Relaxed structures from a DFT study of the reaction O-H* + Ga2Cl6 → O-Ga2Cl5* + HCl (first ligand exchange) on hydroxylated α-Al2O3(0001), with 15.3 bridging OH per nm²

They can include metastable forms and reference structures, such as a clean host or a free molecule. Learned potentials proposed many of the starting structures, and made any amorphous part.

A slab (Al49Cl5Ga2H20O84), relaxed in r2SCAN+rVV10 with the first 35 atoms held:
160
Lattice="12.5758 0 0 -6.2879 10.891 0 0 0 25" pbc="T T F"
Al 0.001 0 6
Al 8.085 1.556 6
Al 3.594 3.112 6
Al -0.897 4.668 6
Al 7.187 6.224 6
Al 2.696 7.78 6
Al -1.796 9.335 6
O 11.002 0.59 6.137
O 1.299 1.069 6.137
O 3.871 1.453 6.137
O 6.511 2.146 6.137
O 9.383 2.625 6.137
O -0.621 3.009 6.137
O 2.019 3.702 6.137
O 4.892 4.181 6.137
O 7.464 4.565 6.137
O -2.472 5.258 6.137
O 0.401 5.737 6.137
O 2.972 6.121 6.137
O 5.612 6.814 6.137
O -4.091 7.293 6.137
O -1.519 7.677 6.137
O 1.121 8.369 6.137
O 3.994 8.848 6.137
O 6.565 9.233 6.137
O -3.37 9.925 6.137
O -0.498 10.404 6.137
O 2.074 10.789 6.137
Al 5.391 1.038 7.002
Al 0.899 2.594 7.002
Al 8.984 4.149 7.002
Al 4.492 5.705 7.002
Al 0.001 7.261 7.002
Al -4.491 8.817 7.002
Al 3.594 10.373 7.002
Al 2.696 0.52 7.282
Al 10.78 2.074 7.281
Al 6.29 3.63 7.28
Al 1.798 5.187 7.281
Al -2.695 6.742 7.28
Al 5.39 8.298 7.28
Al 0.901 9.855 7.278
O 4.277 0.068 8.281
O 6.788 0.555 8.277
O 9.598 0.931 8.276
O -0.214 1.623 8.277
O 2.301 2.126 8.296
O 5.107 2.49 8.284
O 7.872 3.175 8.274
O 10.384 3.669 8.274
O 0.622 4.044 8.29
O 3.373 4.729 8.29
O 5.886 5.221 8.279
O 8.7 5.6 8.274
O -1.116 6.289 8.276
O 1.401 6.779 8.277
O 4.203 7.151 8.278
O 6.973 7.843 8.273
O -3.092 8.342 8.279
O -0.286 8.713 8.278
O 2.48 9.401 8.274
O 4.989 9.894 8.271
O -4.771 10.272 8.279
Al -0.905 4.665 9.149
Al 7.188 6.222 9.149
Al 2.694 7.783 9.147
Al -1.796 9.336 9.146
Al 6.283 10.888 9.143
Al 8.089 1.554 9.15
Al 3.607 3.115 9.167
Al 5.4 1.034 9.609
Al 0.897 2.603 9.619
Al 8.98 4.144 9.611
Al 4.493 5.703 9.612
Al -0.005 7.265 9.603
Al -4.495 8.816 9.613
Al 3.59 10.371 9.613
O 6.706 2.037 10.445
O 7.462 4.79 10.448
O 0.198 5.624 10.443
O 5.798 6.707 10.449
O 1.311 8.26 10.44
O 6.551 9.454 10.434
O 8.358 0.116 10.462
O 11.187 0.477 10.461
O 1.112 0.975 10.457
O 3.87 1.661 10.467
O 9.207 2.514 10.461
O -0.62 3.231 10.466
O 2.217 3.596 10.547
O 4.683 4.073 10.494
O -2.291 5.135 10.466
O 2.975 6.317 10.481
O 8.304 7.186 10.461
O -1.526 7.889 10.461
O 3.808 8.733 10.458
O -3.171 9.82 10.472
O -0.691 10.294 10.48
Al 2.67 0.529 11.352
Al 10.785 2.065 11.4
Al 6.31 3.634 11.388
Al 1.744 5.213 11.357
Al -2.7 6.72 11.398
Al 5.398 8.294 11.394
Al 0.911 9.841 11.393
Al 12.551 0.009 11.713
Al 8.069 1.575 11.719
Al -0.923 4.671 11.725
Al 7.167 6.244 11.717
Al 2.688 7.801 11.718
Al -1.811 9.301 11.71
Al 3.595 3.064 11.766
O 5.173 2.67 12.535
O 6.012 5.128 12.538
O 1.532 6.661 12.51
O -4.748 10.417 12.478
H 5.022 0.463 12.587
O 6.899 0.451 12.568
O 9.601 1.09 12.565
O -0.415 1.525 12.619
O 7.67 3.095 12.608
O -2.033 3.545 12.615
O 0.652 4.225 12.568
H 4.128 5.232 12.605
O 8.701 5.759 12.561
O -1.32 6.198 12.613
H -0.581 6.828 12.624
O 4.219 7.327 12.573
O 6.77 7.763 12.607
O -2.953 8.221 12.605
H 7.532 8.364 12.626
O -0.269 8.86 12.561
O 2.263 9.312 12.615
O 5.146 9.775 12.597
O 2.583 1.916 12.715
H 0.342 2.128 12.692
H 8.414 3.715 12.67
H 3.003 9.939 12.672
O -2.116 10.858 12.687
O 3.339 4.668 12.832
H -4.695 10.357 13.443
H 7.117 0.274 13.487
H 9.761 1.305 13.484
H 5.468 2.658 13.451
H -1.685 3.274 13.468
H 0.722 4.408 13.508
H 6.184 4.93 13.467
H 8.845 5.958 13.486
H 1.595 6.616 13.473
H 4.338 7.586 13.489
H -2.645 7.972 13.479
H -0.091 9.057 13.481
H 5.471 9.531 13.467
Ga 3.309 1.046 14.156
Ga 3.307 4.816 14.757
Cl 5.111 1.394 15.333
Cl 2.335 6.656 15.425
Cl -4.18 10.594 15.398
Cl 2.054 3.194 15.485
Cl 5.319 4.868 15.533

A slab (Al49Cl5Ga2H20O84), relaxed in r2SCAN+rVV10 with the first 35 atoms held:
160
Lattice="12.5758 0 0 -6.2879 10.891 0 0 0 25" pbc="T T F"
Al 0.001 0 6
Al 8.085 1.556 6
Al 3.594 3.112 6
Al -0.897 4.668 6
Al 7.187 6.224 6
Al 2.696 7.78 6
Al -1.796 9.335 6
O 11.002 0.59 6.137
O 1.299 1.069 6.137
O 3.871 1.453 6.137
O 6.511 2.146 6.137
O 9.383 2.625 6.137
O -0.621 3.009 6.137
O 2.019 3.702 6.137
O 4.892 4.181 6.137
O 7.464 4.565 6.137
O -2.472 5.258 6.137
O 0.401 5.737 6.137
O 2.972 6.121 6.137
O 5.612 6.814 6.137
O -4.091 7.293 6.137
O -1.519 7.677 6.137
O 1.121 8.369 6.137
O 3.994 8.848 6.137
O 6.565 9.233 6.137
O -3.37 9.925 6.137
O -0.498 10.404 6.137
O 2.074 10.788 6.137
Al 5.39 1.038 7.002
Al 0.899 2.594 7.002
Al 8.984 4.149 7.002
Al 4.492 5.705 7.002
Al 0.001 7.261 7.002
Al -4.49 8.817 7.002
Al 3.594 10.373 7.002
Al 2.697 0.521 7.282
Al 10.78 2.076 7.28
Al 6.288 3.628 7.281
Al 1.796 5.185 7.285
Al -2.691 6.742 7.28
Al 5.389 8.3 7.278
Al 0.898 9.855 7.281
O 4.276 0.063 8.279
O 6.788 0.557 8.273
O 9.594 0.932 8.273
O -0.213 1.624 8.27
O 2.296 2.12 8.283
O 5.104 2.492 8.279
O 7.869 3.18 8.276
O 10.381 3.674 8.273
O 0.619 4.046 8.281
O 3.374 4.735 8.291
O 5.885 5.229 8.28
O 8.699 5.604 8.275
O -1.112 6.289 8.279
O 1.405 6.777 8.285
O 4.204 7.151 8.293
O 6.969 7.842 8.279
O -3.092 8.337 8.282
O -0.28 8.708 8.279
O 2.481 9.399 8.28
O 4.993 9.889 8.278
O -4.774 10.268 8.274
Al 0.002 0.012 9.138
Al 8.081 1.555 9.15
Al 7.19 6.22 9.13
Al 3.594 3.106 9.164
Al -0.893 4.666 9.152
Al 2.684 7.779 9.154
Al -1.786 9.334 9.157
Al 5.385 1.036 9.616
Al 0.899 2.604 9.625
Al 8.986 4.144 9.607
Al 4.477 5.697 9.613
Al -0.002 7.253 9.622
Al -4.475 8.822 9.602
Al 3.586 10.384 9.605
O 11.192 0.488 10.432
O 6.701 2.031 10.449
O -0.637 3.229 10.445
O 7.453 4.787 10.443
O 6.578 9.451 10.443
O 8.362 0.114 10.463
O 1.116 0.964 10.465
O 3.861 1.675 10.456
O 9.196 2.515 10.456
O 2.209 3.597 10.501
O 4.698 4.084 10.476
O -2.296 5.153 10.457
O 0.218 5.629 10.47
O 2.986 6.33 10.536
O 5.798 6.709 10.482
O 8.287 7.194 10.477
O -1.522 7.901 10.467
O 1.311 8.255 10.466
O 3.799 8.721 10.458
O -3.185 9.813 10.467
O -0.68 10.295 10.464
Al 5.395 8.333 11.286
Al 2.698 0.512 11.402
Al 10.778 2.072 11.387
Al 6.283 3.619 11.384
Al -2.685 6.746 11.409
Al 0.9 9.851 11.398
Al 1.78 5.164 11.47
Al 12.556 0.028 11.707
Al 8.062 1.577 11.722
Al 3.581 3.126 11.744
Al -0.942 4.687 11.712
Al 7.206 6.203 11.681
Al 2.672 7.802 11.734
Al -1.817 9.351 11.731
O 5.142 2.647 12.514
O 0.574 4.21 12.546
H 4.301 6.302 12.523
O 5.097 9.759 12.462
O 6.939 0.441 12.599
H 4.82 0.598 12.649
O 9.6 1.093 12.563
O -0.441 1.525 12.618
O 2.465 1.974 12.637
O 7.66 3.108 12.601
O 10.507 3.554 12.589
H 8.424 3.707 12.647
O 6.048 5.147 12.611
O 8.714 5.773 12.552
O -1.327 6.212 12.616
O 1.563 6.683 12.612
H -0.58 6.831 12.644
O -2.964 8.23 12.605
O -0.274 8.877 12.574
O 2.293 9.312 12.622
H 3.018 9.96 12.634
O -4.788 10.413 12.569
O -2.217 10.87 12.62
H 0.303 2.145 12.689
O 3.174 4.609 12.737
O 4.317 7.278 12.669
O 6.755 7.752 12.676
H 7.493 8.397 12.775
H 6.429 4.822 13.439
H 5.136 9.739 13.43
H 7.272 0.205 13.467
H 9.771 1.337 13.474
H 2.855 1.658 13.459
H 5.308 2.738 13.459
H -1.731 3.322 13.458
H 0.625 4.325 13.505
H 8.8 5.924 13.496
H -2.64 7.961 13.469
H -0.129 9.13 13.486
H -4.677 10.662 13.488
H 1.643 6.617 13.566
Ga 5.569 7.355 14.241
Ga 3.097 4.445 14.54
Cl 7 6.092 15.34
Cl 3.628 6.457 15.444
Cl 5.504 9.236 15.365
Cl 4.432 2.993 15.456
Cl 1.138 4.2 15.5

A slab (Al49Cl5Ga2H20O84), relaxed in r2SCAN+rVV10 with the first 35 atoms held:
160
Lattice="12.5758 0 0 -6.2879 10.891 0 0 0 25" pbc="T T F"
Al 0.001 0 6
Al 8.085 1.556 6
Al 3.594 3.112 6
Al -0.897 4.668 6
Al 7.187 6.224 6
Al 2.696 7.78 6
Al -1.796 9.335 6
O 11.002 0.59 6.137
O 1.299 1.069 6.137
O 3.871 1.453 6.137
O 6.511 2.146 6.137
O 9.383 2.625 6.137
O -0.621 3.009 6.137
O 2.019 3.702 6.137
O 4.892 4.181 6.137
O 7.464 4.565 6.137
O -2.472 5.258 6.137
O 0.401 5.737 6.137
O 2.972 6.121 6.137
O 5.612 6.814 6.137
O -4.091 7.293 6.137
O -1.519 7.677 6.137
O 1.121 8.369 6.137
O 3.994 8.848 6.137
O 6.565 9.233 6.137
O -3.37 9.925 6.137
O -0.498 10.404 6.137
O 2.074 10.788 6.137
Al 5.39 1.038 7.002
Al 0.899 2.594 7.002
Al 8.984 4.149 7.002
Al 4.492 5.705 7.002
Al 0.001 7.261 7.002
Al -4.49 8.817 7.002
Al 3.594 10.373 7.002
Al 2.695 0.516 7.282
Al 10.777 2.072 7.282
Al 6.293 3.63 7.281
Al 1.797 5.191 7.276
Al -2.696 6.744 7.28
Al 5.391 8.298 7.282
Al 0.9 9.856 7.282
O 4.273 0.07 8.285
O 6.787 0.559 8.279
O 9.598 0.932 8.28
O -0.215 1.621 8.286
O 2.294 2.118 8.284
O 5.106 2.49 8.283
O 7.872 3.173 8.281
O 10.386 3.665 8.279
O 0.614 4.044 8.284
O 3.378 4.729 8.278
O 5.893 5.221 8.278
O 8.704 5.596 8.278
O -1.119 6.293 8.272
O 1.4 6.786 8.277
O 4.211 7.155 8.271
O 6.975 7.842 8.277
O -3.092 8.341 8.276
O -0.287 8.716 8.28
O 2.477 9.402 8.278
O 4.992 9.894 8.278
O -4.776 10.271 8.28
Al 3.6 3.111 9.14
Al -0.911 4.671 9.141
Al 8.087 1.551 9.159
Al 7.198 6.219 9.156
Al 2.703 7.79 9.157
Al -1.803 9.339 9.159
Al 6.286 10.884 9.155
Al 5.391 1.036 9.62
Al 0.89 2.582 9.603
Al 8.979 4.14 9.623
Al 4.517 5.706 9.597
Al -0.016 7.29 9.599
Al -4.493 8.806 9.615
Al 3.589 10.37 9.621
O 0.191 5.637 10.422
O 2.99 6.341 10.426
O 5.812 6.697 10.444
O 8.358 0.117 10.465
O 11.187 0.474 10.476
O 1.106 0.966 10.48
O 3.848 1.68 10.468
O 6.694 2.034 10.467
O 9.21 2.514 10.475
O -0.601 3.223 10.493
O 2.208 3.612 10.474
O 4.693 4.08 10.484
O 7.461 4.78 10.464
O -2.28 5.133 10.468
O 8.309 7.178 10.466
O -1.527 7.903 10.463
O 1.305 8.247 10.472
O 3.8 8.734 10.461
O 6.56 9.447 10.458
O -3.191 9.812 10.466
O -0.688 10.298 10.471
Al 1.777 5.261 11.205
Al 2.68 0.505 11.387
Al 10.785 2.062 11.423
Al 6.301 3.624 11.422
Al -2.686 6.734 11.404
Al 5.387 8.271 11.384
Al 0.903 9.849 11.404
Al 8.065 1.572 11.733
Al 3.602 3.114 11.704
Al -0.903 4.678 11.719
Al 7.17 6.227 11.73
Al -1.82 9.362 11.736
Al 6.245 10.857 11.728
Al 2.663 7.781 11.769
O 4.234 7.292 12.514
O 4.039 0.009 12.615
O 6.929 0.442 12.6
O 9.601 1.103 12.577
O 2.373 2.08 12.614
O 5.109 2.642 12.561
O 7.661 3.089 12.622
H 1.096 3.368 12.563
O -1.978 3.55 12.63
O 0.746 4.278 12.571
O 6.014 5.11 12.586
O 8.717 5.756 12.566
O -1.28 6.199 12.603
O 1.584 6.594 12.591
H -0.549 6.839 12.633
O 6.765 7.75 12.612
O -2.941 8.219 12.61
H 7.524 8.354 12.649
O -0.28 8.877 12.572
O 2.263 9.308 12.637
O 5.115 9.736 12.592
O -4.769 10.449 12.561
H 4.791 0.624 12.665
O -0.464 1.446 12.684
H 8.391 3.726 12.685
O 3.24 4.639 12.733
H 4.034 5.224 12.719
H 3.025 9.91 12.675
H 0.363 1.891 12.879
H 4.432 7.377 13.448
H 7.262 0.193 13.465
H 9.766 1.317 13.495
H 2.709 1.869 13.495
H 5.235 2.805 13.5
H -1.671 3.352 13.518
H 6.289 4.914 13.494
H 8.849 5.94 13.497
H -2.606 7.957 13.471
H -0.095 9.075 13.49
H 5.424 9.465 13.459
H -4.559 10.557 13.488
Ga 1.855 5.39 13.919
Cl 3.56 6.403 15.387
Cl 3.889 2.826 15.598
Cl 0.674 4.757 15.586
Cl 6.746 4.919 15.718
Ga 4.7 4.68 16.418
Cl 4.416 4.927 18.504
